Simulation summary

compound; symmetry; case; theory; remark; result
In3GaO6; Cmc21; -; r²SCAN; signs depend on the cell's orientation; "linear EO (Pockels) coefficient r13 -2.47 pm/V; linear EO (Pockels) coefficient r23 -2.46 pm/V; linear EO (Pockels) coefficient r33 -1.12 pm/V; linear EO (Pockels) coefficient r42 -0.83 pm/V; linear EO (Pockels) coefficient r51 -0.54 pm/V"
monoclinic BaAg2GeSe2S2; C2, no. 5; -; HSE; -; "optical dielectric constant 6.13; index of refraction 2.48; birefringence 0.195; reflectance in the transparent region below the gap 0.180; optical polarizability 29.9 Å³ per formula unit"
tetragonal ordered Mg0.5Zn0.5Se; P-4m2, no. 115; -; r2SCAN+rVV10 and r2SCAN; -; "electron Fröhlich parameter αe 0.538; electron polaron binding energy 19 meV; electron polaron effective mass 0.19 m_0; hole polaron coupling constant (Froehlich alpha) 1.29; stabilisation energy of the hole polaron 46 meV; polaron-renormalised hole mass 1.2 m_0"
orthorhombic BaCeO3 (barium cerate); Imma, no. 74; holes; HSE06+SOC; -; maximum power factor per unit relaxation time (PF/τ) for Seebeck magnitudes ≥ 100 μV/K at room temperature 11 ×10¹⁰ W/(m K² s)
tetragonal Sc2O2Te; I4/mmm, no. 139; -; r2SCAN+SOC; The undoped crystal's own electrons and holes change the coefficient by 10 μV/K or more up to 10¹⁹ per cm³ at 600 K and up to 10²⁰ at 900 K, and the second set's often at heavier doping and lower temperature too. Those values hang on the gap, and on giving electrons and holes the same relaxation time. r2SCAN usually makes a gap too narrow. HSE06 gives these bands a gap of 0.55 eV; "intrinsic Seebeck coefficient at room temperature 437 μV/K; intrinsic Seebeck coefficient at 600 K 267 μV/K; intrinsic Seebeck coefficient at 900 K 210 μV/K"
hexagonal lanthanum manganese indium sulfide (La3MnInS7); P6_3, no. 173; -; r2SCAN and HSE06; -; static k value 18.2
rhombohedral strontium platinum oxide (Sr2Pt3O8); R-3m, no. 166; -; r²SCAN; -; maximum polar LO phonon wavenumber 658 1/cm
monoclinic tin niobium oxide (Sn2Nb2O7); C2/m, no. 12; -; r²SCAN; has imaginary modes; "lowest phonon frequency ω_min (imaginary shown as negative) -37 1/cm; ω_max 858 1/cm; maximum longitudinal phonon frequency at the Gamma point 855 1/cm"
trigonal GeSiTe3; P-31m, no. 162; at T = 600 K; r2SCAN+rVV10; "metallic, and in good metals electrons carry most of the heat; the lattice part leaves out scattering by electrons, so may be too high"; "intragrain lattice thermal conductivity along a for a grain size of 100 nm 1.3 W m-1 K-1; lattice thermal conductivity along the b axis within a single 100 nm grain 1.3 W m-1 K-1; c-axis κph within one 100 nm crystallite 0.39 W m-1 K-1"
rhombohedral Sc2CF2; R-3m, no. 166; -; r2SCAN+rVV10; -; "average on-site force constant of Sc 223 N/m; average on-site force constant of C 228 N/m; average on-site force constant of F 92 N/m"
tetragonal lead zirconium oxide (PbZrO4); I4_1/a, no. 88; -; HSE; -; "optical dielectric constant 5.46; index of refraction 2.34; birefringence 0.189; reflectance in the transparent region below the gap 0.160; optical polarizability 10.4 Å³ per formula unit"
CsLiSO4; P21/c; -; r²SCAN; -; "electron Fröhlich parameter αe 4.76; electron polaron binding energy 162 meV; electron polaron effective mass 1.8 m_0; average longitudinal optical (LO) phonon energy 32 meV"